Compound, Case, Method, Remark, Excess specific resistance relative to the clean boundary [fΩ m²], AR [fΩ m²], 1 − T̄ (T̄ = mean electron transmission probability) [%], Area-normalized Landauer conductance [×10¹⁵ S/m²]
P at the Σ5 (001) twist grain boundary in fcc Cu, "substituting for Cu, 1.56 solute atoms per nm²", LAK + Landauer transport, the same calculation in r2SCAN missed its lab check on pure metals' clean boundaries; the solute changed the boundary's structure; may not be converged, 0.163, 0.319, 26.0, 0.8165
Mn-decorated Σ9 (114)[1-10] symmetric tilt grain boundary in bcc Mo, "Mo-site substitution, solute areal density 4.75 nm⁻²", LDA + Landauer transport, the same calculation in r2SCAN missed its lab check on pure metals' clean boundaries; what a magnetic solute adds depends strongly on the functional; the functionals differ on the solute's moment; may not be converged; its magnetic state is unsure, 0.011, 0.836, 51.7, 0.6189
Ti-doped (11-24)[1-100] symmetric tilt grain boundary in hcp Ru, "Ru-site substitution, solute areal density 1.55 nm⁻²", LAK + Landauer transport, the same calculation in r2SCAN missed its lab check on pure metals' clean boundaries; may not be converged, -0.013, 0.736, 56.6, 0.7686
interstitial N at the θ-CuAl2 (101)[010] symmetric tilt grain boundary, 1.08 solute atoms/nm², r2SCAN + Landauer transport, this method missed its lab check on pure metals' clean boundaries; a lower structure of the clean boundary exists; may not be converged, 0.054, 0.723, 41.4, 0.5727